## N$_{2}$O* → NO* + N* on Ru(0001) with 1.3 2,3-dimethylbutadiene molecules per nm² preadsorbed, 1.59 nm² cell, dmbd: 2,3-dimethylbutadiene
optB88-vdW//rev-vdW-DF2 results
remark: not checked against measurements
energy change of the surface reaction, each species adsorbed on its own: -2.29 eV

## CH$_{3}$CH$_{2}$I(ads) → C$_{2}$H$_{5}$(ads) + I(ads) on Ir(111) at a CO precoverage of 7.8 nm⁻², 1.03 nm² cell
optB88-vdW//rev-vdW-DF2 results
remark: not checked against measurements; the layer rearranges into a higher form than its reference, and a lower one may exist
energy change of the surface reaction, each species adsorbed on its own: -0.65 eV

## reaction Hf(MeCp)(NH)* → Hf(MeCp)N* + H* on Hf/N-terminated HfN(100)
optB88-vdW//rev-vdW-DF2 results
remark: this method puts whole depositions too far uphill
energy change of the surface reaction, each species adsorbed on its own: 0.40 eV

## reaction step RuCl2(CO)3* + Al(N(CH3)2)3* → RuCl(CO)3* + Al(N(CH3)2)3Cl* on RuAl(110) with both Al and Ru in the terminating layer
RPBE//rev-vdW-DF2 results
remark: this method puts whole depositions too far uphill
energy change of the surface reaction, each species adsorbed on its own: -0.07 eV